Simulation summary

With rev-vdW-DF2, we obtain for the decomposition of *SiH3SiH2SiH2 to *SiH2SiH2 and *SiH3 over ScSi(010) terminated by both Sc and Si (lattice constants c < a < b) a Si···Si distance in the TS, breaking bond of 2.52 Å, an imaginary frequency of the transition state (magnitude, rigid slab) of 162 1/cm, a net adsorbate charge at the transition state from Bader analysis of -1.50 e and a ZPE difference between transition state and initial state of -0.02 eV.

With rev-vdW-DF2, we obtain for the reaction SiH3SiH2* → SiH3* + SiH2* on Si-terminated Mo3Si(110) precovered with 5.9 O per nm² (1.35 nm² cell) (remark: the layer rearranges into a higher form than its reference, and a lower one may exist) a Si···Si distance in the TS, breaking bond of 3.27 Å, an imaginary frequency of the transition state (magnitude, rigid slab) of 94 1/cm, a net adsorbate charge at the transition state from Bader analysis of -0.25 e and a ZPE difference between transition state and initial state of -0.02 eV.

Calculations on the reaction Si3H8* → SiH3SiH2* + SiH3* on Si-terminated PtSi(011) (axes b < a < c) precovered with 5.1 F per nm² (1.58 nm² cell) with rev-vdW-DF2 (remark: the barrier may be too high, as the path starts above the reactants' lowest state; the surface itself rearranges; the layer rearranges into a higher form than its reference, and a lower one may exist) yield a Si···Si distance in the TS, breaking bond of 2.52 Å, an imaginary frequency of the transition state (magnitude, rigid slab) of 286 1/cm, a net adsorbate charge at the transition state from Bader analysis of 0.14 e and a ZPE difference between transition state and initial state of -0.05 eV.

Calculations on the reaction Si2Cl6* → 2 SiCl3* on Co/Si-terminated CoSi(100) precovered with 2.6 Me-amd per nm² (1.56 nm² cell, Me-amd: N,N'-dimethylacetamidinate) with rev-vdW-DF2 (remark: the barrier may be too high, as the path starts above the reactants' lowest state; the barrier may be too low, as DFT didn't follow the whole path) yield a Si···Si distance in the TS, breaking bond of 3.27 Å, an imaginary frequency of the transition state (magnitude, rigid slab) of 112 1/cm, a net adsorbate charge at the transition state from Bader analysis of -0.99 e and a ZPE difference between transition state and initial state of -0.05 eV.